Q: What does PET-OMAD-S (machine-learned potential) give for Cs₂AgIrCl₆ in P3̄m1?
A: The shear modulus (Hill average) is 3.83 GPa, the Young's modulus (Hill average) is 10.07 GPa, the elastic constant C11 is 23.67 GPa, the elastic constant C12 is 6.97 GPa, the elastic constant C13 is 1.15 GPa and the elastic constant C33 is 18.19 GPa.